Simulation summary

Formula, Symmetry, System, Method, Remark, Highest optical phonon frequency at Γ [cm^-1]
K₂LiAgBr₂Cl₂, Pmm2, -, PBEsol, without LO-TO splitting, 286
NiCu₄Al₅, P3m1, -, PET-OMat-S (machine-learned potential), without LO-TO splitting, 341
TlGaAl₃O₈, Cm, -, MACE-MPA-0 (machine-learned potential), without LO-TO splitting, 674
LiHf3O6, Cm, -, MACE-MPA-0 (machine-learned potential), without LO-TO splitting, 513
La₂CoN₃, Immm, -, HSE06, without LO-TO splitting, 529
Zr₂IrSi₂, Immm, -, PET-OMat-S (machine-learned potential), without LO-TO splitting, 443
PdSn₃P₄, I4̄2m, -, SevenNet-l3i5 (machine-learned potential), without LO-TO splitting, 281
Sc₂CS, P4̄m2, -, PET-OMat-S (machine-learned potential), without LO-TO splitting, 558
SnGe₃S₂Te₂, R3̄m, -, MACE-MPA-0 (machine-learned potential), without LO-TO splitting, 203
K₂Te₅, C2/m, -, PBEsol, without LO-TO splitting, 144
AgCu2AsSe4, I-42m, -, PBEsol, without LO-TO splitting, 233
Sc₄MnPd₂Zn, R3̄m, -, PET-OMat-S (machine-learned potential), without LO-TO splitting, 242
Ga4AlInN6, Cmmm, -1.6% uniaxial strain along [001], GFN1-xTB (tight binding), without LO-TO splitting, 488
BaSrAgSb, F-43m, -, AM05, without LO-TO splitting, 107
KLaHf₂O₆, P4/mmm, -, PBEsol, without LO-TO splitting, 785
LuTaO₄, I4₁/amd, -, PBEsol, without LO-TO splitting, 928
MnFe4, C2/m, -, MEAM (force field), without LO-TO splitting, 271
MoAl₅, R32, -, MACE-MPA-0 (machine-learned potential), without LO-TO splitting, 339
ZrRu₃Ge₂Si₂, Pm, -, MACE-MPA-0 (machine-learned potential), without LO-TO splitting, 331
RaMgAsH, P3m1, -, PET-MAD-S 1.6 (machine-learned potential), without LO-TO splitting, 1020
V4Nb3, R-3m, -, MACE-MPA-0 (machine-learned potential), doubtful: it relaxed to a cell whose proportions differ from the given one's by over 8%; without LO-TO splitting, 222
NbZr₂Te₃SSe₂, Cm, -, rVV10, without LO-TO splitting, 297
Mn₄Pt₂CuAu, C222, -, SevenNet-l3i5 (machine-learned potential), without LO-TO splitting, 246
In4BiS3, I4/mmm, -, PBEsol, without LO-TO splitting, 201
PuIn₂, Fd3̄m, -, MACE-MPA-0 (machine-learned potential), without LO-TO splitting, 210
Hf₂VB₆, P6/mmm, -, PBEsol, without LO-TO splitting, 920
MnCoTiSi₂, I4̄m2, -, MACE-MPA-0 (machine-learned potential), without LO-TO splitting, 467
MnFe2Ge3, Cmmm, -, HSE06, doubtful; without LO-TO splitting, 312
Ni₂AgSn₂, P3m1, -, PET-OMat-S (machine-learned potential), without LO-TO splitting, 230
Lu₂Al₃P₃S₃, Pmm2, -, PET-OMat-S (machine-learned potential), without LO-TO splitting, 438
Co₂Cu₄AgPt, Pmm2, -, EAM (force field), without LO-TO splitting, 266
C10H16N2O3S4, C2/c, -, rVV10, without LO-TO splitting, 3139